Calculated properties

HSE06 hybrid DFT run on ZnO (zinc oxide) [P3m1] finished: reflectance at 589 nm = 11.86 %, refractive index at 589 nm = 2.050, extinction coefficient at 589 nm = 0.000, refractive index at 193 nm = 1.887, extinction coefficient at 193 nm = 0.333; vs experiment: ZnO (wurtzite, P63mc): refractive index = 2.008 (one of two listed values)
revTPSS run on MgPtGa intermetallic [I4mm] finished: reflectance at 589 nm = 51.40 %, refractive index at 589 nm = 3.447, extinction coefficient at 589 nm = 2.931, refractive index at 193 nm = 1.402, extinction coefficient at 193 nm = 2.178
r2SCAN meta-GGA run on NbNi intermetallic [P4/mmm] finished: reflectance at 589 nm = 62.79 %, refractive index at 589 nm = 2.324, extinction coefficient at 589 nm = 3.733, refractive index at 193 nm = 1.033, extinction coefficient at 193 nm = 2.658
r2SCAN meta-GGA run on AlNi2Cu5 intermetallic [C2/m] finished: reflectance at 589 nm = 61.19 %, refractive index at 589 nm = 2.061, extinction coefficient at 589 nm = 3.446, refractive index at 193 nm = 1.224, extinction coefficient at 193 nm = 1.909
DFT (PBEsol) run on InAlPAs [I41md] finished: reflectance at 589 nm = 51.65 %, refractive index at 589 nm = 4.828, extinction coefficient at 589 nm = 2.446, refractive index at 193 nm = 1.003, extinction coefficient at 193 nm = 2.635
DFT (PBEsol) run on Fe5Al3 intermetallic [Cmmm], -1.5% uniaxial deformation along [001] finished: reflectance at 589 nm = 57.62 %, refractive index at 589 nm = 3.218, extinction coefficient at 589 nm = 3.547, refractive index at 193 nm = 1.825, extinction coefficient at 193 nm = 1.978
WC run on L12 TiPt3 [Pm-3m], -3% uniaxial strain along [110] finished: reflectance at 589 nm = 61.08 %, refractive index at 589 nm = 5.404, extinction coefficient at 589 nm = 3.812, refractive index at 193 nm = 1.365, extinction coefficient at 193 nm = 1.849
rev-vdW-DF2 run on defect pyrochlore PbSnO3 finished: reflectance at 589 nm = 18.22 %, refractive index at 589 nm = 2.331, extinction coefficient at 589 nm = 0.553, refractive index at 193 nm = 2.163, extinction coefficient at 193 nm = 1.203
revTPSS run on A15 Mo3Si [Pm-3n], under biaxial strain of +3% in the (001) plane finished: reflectance at 589 nm = 60.09 %, refractive index at 589 nm = 4.459, extinction coefficient at 589 nm = 3.858, refractive index at 193 nm = 1.580, extinction coefficient at 193 nm = 2.825
DFT (PBEsol) run on BaNiCl6 [R-3m], at 4 GPa (remark: doubtful: two programs disagree under PBEsol) finished: reflectance at 589 nm = 28.35 %
r2SCAN meta-GGA run on CuNi2AuIn2 intermetallic [Cmmm] finished: reflectance at 589 nm = 58.23 %, refractive index at 589 nm = 2.385, extinction coefficient at 589 nm = 3.373, refractive index at 193 nm = 1.068, extinction coefficient at 193 nm = 1.836
DFT-LDA run on Sc2Ag intermetallic [I4/mmm] finished: reflectance at 589 nm = 57.12 %, refractive index at 589 nm = 1.924, extinction coefficient at 589 nm = 3.066, refractive index at 193 nm = 1.637, extinction coefficient at 193 nm = 2.631
r2SCAN meta-GGA run on VNi2Si (vanadium nickel silicide) [P2_1/m], P = 20 GPa finished: reflectance at 589 nm = 57.00 %, refractive index at 589 nm = 3.673, extinction coefficient at 589 nm = 3.512, refractive index at 193 nm = 1.843, extinction coefficient at 193 nm = 1.995
DFT (PBEsol) run on Pt5Ni intermetallic [Cmmm] finished: reflectance at 589 nm = 75.79 %, refractive index at 589 nm = 2.106, refractive index at 193 nm = 1.378, extinction coefficient at 193 nm = 1.259
optB88-vdW run on UCu2Si2 (uranium copper silicide) [I4/mmm] finished: reflectance at 589 nm = 49.14 %, refractive index at 589 nm = 3.789, extinction coefficient at 589 nm = 2.621, refractive index at 193 nm = 1.891, extinction coefficient at 193 nm = 2.572
DFT (PBEsol) run on In2AlSb2As [P3m1] finished: reflectance at 589 nm = 42.19 %, refractive index at 589 nm = 4.018, extinction coefficient at 589 nm = 1.618, refractive index at 193 nm = 0.752, extinction coefficient at 193 nm = 2.117
DFT-LDA run on HfSn2 [Cmcm], +3% shear strain between [001] and [010] finished: reflectance at 589 nm = 57.71 %, refractive index at 589 nm = 4.085, extinction coefficient at 589 nm = 3.575, refractive index at 193 nm = 0.748, extinction coefficient at 193 nm = 2.749
BEEF-vdW run on ordered Cu3Si0.5Ge0.5 [Pmm2] finished: reflectance at 589 nm = 52.23 %, refractive index at 589 nm = 2.930, extinction coefficient at 589 nm = 3.014, refractive index at 193 nm = 1.431, extinction coefficient at 193 nm = 2.032
r²SCAN-L run on PdNi2Cu2In intermetallic [P3m1] finished: reflectance at 589 nm = 61.09 %, refractive index at 589 nm = 2.194, extinction coefficient at 589 nm = 3.514, refractive index at 193 nm = 1.343, extinction coefficient at 193 nm = 1.705
DFT (PBEsol) run on GeMg4O5 [I4/mmm], P = 15 GPa (remark: doubtful) finished: reflectance at 589 nm = 13.91 %, extinction coefficient at 589 nm = 0.491
r2SCAN meta-GGA run on WC (tungsten carbide) [F-43m] (remark: doubtful: two programs disagree under PBEsol) finished: reflectance at 589 nm = 55.31 %, extinction coefficient at 589 nm = 3.325
DFT (PBEsol) run on YPd5Se (yttrium palladium selenide) [P4/mmm] finished: reflectance at 589 nm = 54.67 %, refractive index at 589 nm = 3.189, extinction coefficient at 589 nm = 3.254, refractive index at 193 nm = 1.403, extinction coefficient at 193 nm = 1.669
DFT (PBEsol) run on Hg2Be2S3Te [P4mm] finished: reflectance at 589 nm = 36.52 %, refractive index at 589 nm = 2.514, extinction coefficient at 589 nm = 1.869, refractive index at 193 nm = 1.799, extinction coefficient at 193 nm = 2.255
MS-B86bl run on BaRhRuSn2 intermetallic [P4/nmm] finished: reflectance at 589 nm = 57.59 %, extinction coefficient at 589 nm = 3.211, refractive index at 193 nm = 1.845, extinction coefficient at 193 nm = 1.641